Simulation summary

| Crystal | Symmetry | Case | Functional | Result |
|---|---|---|---|---|
| GaAlP<sub>2</sub> | Cm | - | SevenNet-0 (machine-learned potential) | atomic volume 21 Å^3/atom |
| BaSmNi2O5 | P4/mmm | - | PBE+U | formation energy per atom -2.3 eV atom⁻¹ |
| TaNbW2 | P2/m | -1% biaxial strain in the (001) plane | PBE | theoretical electronic band gap 0.0 eV |
| Ti<sub>8</sub>Si<sub>5</sub>Ge<sub>3</sub> | C2/m | biaxial ε<sub>∥</sub> = -2%, (100) plane | PBE | largest Ti–ligand distance in the first coordination shell 3.148 Å; lattice strain perpendicular to the (100) planes 2.721 % |